Computed values

compound	space group	functional	remark	result
Ca5Cr2N7	P-1	DFT-r2SCAN	without LO-TO splitting	ω_max(Γ) 912 cm⁻¹
Ca₂Ni₂In	C2/c	DFT-r2SCAN	-	degree of current spin polarization (negative when minority-spin dominated) 0.00 %; smallest principal plasma frequency 2.35 eV; maximum plasma frequency over all directions 3.36 eV; resistivity–mean free path product 23.9 10⁻¹⁶ Ω m²; (ρλ)_min (best transport axis) 18.6 10⁻¹⁶ Ω m²; worst-axis ρλ product 30.8 10⁻¹⁶ Ω m²